La3Pd3Zn8 [Immm] / r2SCAN / unscreened plasma energy of free electrons: 3.59 eV / least unscreened plasma energy over polarisations: 3.05 eV / lowest plasmon: 12.32 eV / plasmonic quality −ε1/ε2 at 633 nm: 0.33 / sunlight absorbed by an opaque piece: 35 % / daylight through a 10 nm film: 27 %
EuTa6O16 [Amm2, #38] / r2SCAN / sizes of spin moments (with spin-orbit coupling, Eu): 6.60 μB / net spin moment (with spin-orbit coupling): 6.88 μB per formula unit
C15H13Cl3N3NdO [P-1] / r2SCAN+rVV10 / electrons per atom (filled shells, N 2p): 3.6 / band centre from the valence band top (filled shells, N 2p): -4.02 eV / electrons per atom (filled shells, H 1s): 0.6 / band centre from the valence band top (filled shells, H 1s): -5.85 eV / electrons per atom (filled shells, Nd 5d): 1.3 / band centre from the valence band top (filled shells, Nd 5d): -2.17 eV
YMgCu2 [Fm-3m, #225] / r2SCAN / nearest neighbours (Mg–Cu): 2.87 Å / nearest neighbours (Y–Cu): 2.87 Å